DFT results

We ran LDA on W3MoSe6Te2 (space group P3m1) and found that its calculated Eg is 0.5 eV.